gaseous SiCl3(hfac)⁺, doublet, cation of: trichloro(hexafluoroacetylacetonato)silane
functional: ωB97X-D3(BJ)
maximum Hirshfeld atomic spin population for Cl: 0.61
Hirshfeld-partitioned spin on the 1,1,1,5,5,5-hexafluoropentane-2,4-dionato ligand: 0.00